## K2W(O2)4 (space group R-3c)
r2SCAN meta-GGA results
principal component of the electric field gradient at the tungsten site: -16.4 ×10²¹ V/m²
EFG asymmetry parameter η at the W site: 0.08

## Sr7CaCo3Fe5O24 (space group Cm)
r2SCAN+U results
n(Co 3d) per atom summed over filled states: 6.8
Co 3d-band center vs. EF (occupied states): -5.09 eV
n(Fe 3d) per atom summed over filled states: 5.6
Fe 3d-band center vs. EF (occupied states): -5.90 eV
n(O 2p) per atom summed over filled states: 5.1
O 2p-band center vs. EF (occupied states): -2.62 eV

## YCoF6 (space group C2)
r2SCAN+U results
bulk/shear modulus ratio: 2.55
longitudinal wave velocity: 4.21 km s⁻¹
sound velocity vT (shear mode): 2.14 km s⁻¹
mean sound velocity vm: 2.39 km s⁻¹
characteristic Debye temperature Θ: 297 K
minimum lattice thermal conductivity κ_min: 0.82 W/m·K

## Cs2AlTe3O12 (space group R-3m)
r2SCAN meta-GGA results
magnetisation μ0M: 0.045 T
DOS spin polarization at EF: -100 %

## Ca2Pt2Au (space group Immm)
r2SCAN meta-GGA results
remark: metallic, and in good metals electrons carry most of the heat
bulk/shear modulus ratio: 3.01
longitudinal wave velocity: 3.64 km s⁻¹
sound velocity vT (shear mode): 1.74 km s⁻¹
mean sound velocity vm: 1.96 km s⁻¹
characteristic Debye temperature Θ: 210 K
minimum lattice thermal conductivity κ_min: 0.51 W/m·K

## Ta2IrAl3 (space group P63/mmc)
r2SCAN meta-GGA results
Ir–Al nearest-neighbor distance: 2.51 Å
nearest-neighbour Ta–Ta distance: 2.87 Å

## orthorhombic SrSnO3 (space group Pnma)
r2SCAN meta-GGA results
n(Sn 5s) per atom summed over filled states: 0.6
tin 5s band centre (filled states only, valence band top at zero): -6.47 eV
n(Sn 5p) per atom summed over filled states: 0.9
tin 5p band centre (filled states only, valence band top at zero): -3.59 eV
n(O 2p) per atom summed over filled states: 5.2
oxygen 2p band centre (filled states only, valence band top at zero): -1.64 eV

## C2H5N11O2 (space group P-1)
HSE06 hybrid DFT results
calculated direct band gap: 3.30 eV
calculated band gap with SOC: 3.30 eV